compound; symmetry; system; theory; remark; result
LaAuZn2In; I-4m2; (100) surface, 6.5 Å film; AM05; doubtful; D(E) averaged from about 0.2 eV below to about 0.2 eV above EF 0.771 states/eV per atom
Nb4GeSe8; C2/m; 2D slab, 2 layers; r2SCAN+SOC; -; D(E) averaged from about 0.2 eV below to about 0.2 eV above EF 0.507 states/eV per atom
ordered Ba0.5Ca0.5; P4/nmm; (100) surface, 9.3 Å film; r2SCAN+SOC; -; D(E) averaged from about 0.2 eV below to about 0.2 eV above EF 1.347 states/eV per atom
TiMnSb; P4/nmm; (001) surface, 18.1 Å film; r2SCAN+rVV10; -; D(E) averaged from about 0.2 eV below to about 0.2 eV above EF 0.439 states/eV per atom
orthorhombic dichromium boride; -; (010) surface, 3.6 Å film; r2SCAN+rVV10; -; D(E) averaged from about 0.2 eV below to about 0.2 eV above EF 0.870 states/eV per atom
ordered ScSe0.8S0.2; I4/m; -; LDA; -; D(E) averaged from about 0.2 eV below to about 0.2 eV above EF 0.478 states/eV per atom
Ti3Ni3GeSi2; -; (10-10) film, about 10 Å thick (on the ordered crystal's own axes); HSE06; -; D(E) averaged from about 0.2 eV below to about 0.2 eV above EF 0.351 states/eV per atom
Pd2AsSe; P21/c; (001) surface, 11.4 Å film; HSE06; -; D(E) averaged from about 0.2 eV below to about 0.2 eV above EF 0.324 states/eV per atom
tungsten diarsenide (WAs2); Cmc21; (010) surface, 5.9 Å film; MS-B86bl; -; D(E) averaged from about 0.2 eV below to about 0.2 eV above EF 0.768 states/eV per atom
Pd2AuGa2; P4/mbm; -; PBEsol; -; "D(E) averaged from about 0.2 eV below to about 0.2 eV above EF 0.302 states/eV per atom; shear modulus (VRH average) 39.51 GPa; E_Hill 109.5 GPa; C11 203.4 GPa; C12 137.7 GPa; C13 142.6 GPa"
Pd2Te; I4/mmm; -; r2SCAN+rVV10; -; "D(E) averaged from about 0.2 eV below to about 0.2 eV above EF 0.464 states/eV per atom; average vF 7.969 10⁵ m/s"
molybdenum diarsenide (MoAs2); C2/m; (110) surface, 9.1 Å film; r2SCAN+SOC; -; D(E) averaged from about 0.2 eV below to about 0.2 eV above EF 0.574 states/eV per atom
AuGa2; Fm-3m; (111) surface, 7.0 Å film; r2SCAN+rVV10; -; D(E) averaged from about 0.2 eV below to about 0.2 eV above EF 0.389 states/eV per atom
Ti5Ir6Zn; Immm; (001) surface, 12.3 Å film; LDA; -; D(E) averaged from about 0.2 eV below to about 0.2 eV above EF 0.825 states/eV per atom
Ba2Pd6CuP; R-3m; (11-20) surface, 10.2 Å film; PBEsol; -; D(E) averaged from about 0.2 eV below to about 0.2 eV above EF 0.460 states/eV per atom
Ta3Cu2Al3; P3m1; -; PBEsol; -; "D(E) averaged from about 0.2 eV below to about 0.2 eV above EF 0.420 states/eV per atom; shear modulus (VRH average) 55.47 GPa; E_Hill 146.3 GPa; C11 221.6 GPa; C12 130.6 GPa; C13 58.11 GPa"
VMnFeGa; F-43m; -; r2SCAN; doubtful; "D(E) averaged from about 0.2 eV below to about 0.2 eV above EF 0.738 states/eV per atom; average vF 2.362 10⁵ m/s; spin polarization near the Fermi level -25.63 %; largest local spin magnetic moment μ_spin 3.510 Bohr magnetons"
ordered TiTa0.5Nb0.5C2; P4mm; (110) surface, 4.4 Å film; r2SCAN; -; D(E) averaged from about 0.2 eV below to about 0.2 eV above EF 0.357 states/eV per atom
heazlewoodite (nickel subsulphide); -; (0001) surface, 7.0 Å film; PBEsol; -; D(E) averaged from about 0.2 eV below to about 0.2 eV above EF 1.096 states/eV per atom
HfNb2Si2; -; (100)-oriented film, about 10 Å thick (on the ordered crystal's own axes), with Zr for the outermost Nb; PBEsol; -; D(E) averaged from about 0.2 eV below to about 0.2 eV above EF 0.720 states/eV per atom
HfAu2Al; P63/mmc; (10-10) surface, 7.6 Å film; r2SCAN; doubtful; D(E) averaged from about 0.2 eV below to about 0.2 eV above EF 0.523 states/eV per atom
ordered Hf0.4Zr0.6N; I4/mmm; (001) surface, 11.3 Å film; PBEsol; -; D(E) averaged from about 0.2 eV below to about 0.2 eV above EF 0.337 states/eV per atom
CaPdBi; -; (110)-oriented film, about 7 Å thick, with Y for the outermost Ca; LDA; doubtful; D(E) averaged from about 0.2 eV below to about 0.2 eV above EF 0.756 states/eV per atom
Pd4Cu3Ga2; -; (10-10)-oriented film, about 7 Å thick (on the ordered crystal's own axes), with Mn for the outermost Cu; PBEsol; -; "D(E) averaged from about 0.2 eV below to about 0.2 eV above EF 0.438 states/eV per atom; largest local spin magnetic moment μ_spin 4.050 Bohr magnetons"
W; Pm-3n; (110) surface, 15.1 Å film; LDA; -; D(E) averaged from about 0.2 eV below to about 0.2 eV above EF 0.795 states/eV per atom
WCu4Al3; P4/mmm; (110) surface, 5.8 Å film; HSEsol; -; D(E) averaged from about 0.2 eV below to about 0.2 eV above EF 0.264 states/eV per atom
TaNb4CN4; I4mm; (110) surface, 6.6 Å film; PBEsol; -; D(E) averaged from about 0.2 eV below to about 0.2 eV above EF 0.647 states/eV per atom
TaWMoSe6; Cm; sheet, 1 layer; r2SCAN-L; -; D(E) averaged from about 0.2 eV below to about 0.2 eV above EF 0.452 states/eV per atom
AuCu2InSn4; P-3m1; -; r2SCAN+SOC; -; D(E) averaged from about 0.2 eV below to about 0.2 eV above EF 0.418 states/eV per atom
RhPt3; Pm-3m; (111) surface, 9.0 Å film; LDA; doubtful; D(E) averaged from about 0.2 eV below to about 0.2 eV above EF 2.042 states/eV per atom
La5NiTe2; Pbam; (010) surface, 12.5 Å film; r2SCAN; -; D(E) averaged from about 0.2 eV below to about 0.2 eV above EF 1.103 states/eV per atom
CrMoAs2; Pmc21; (010) surface, 12.5 Å film; PBEsol; -; D(E) averaged from about 0.2 eV below to about 0.2 eV above EF 0.923 states/eV per atom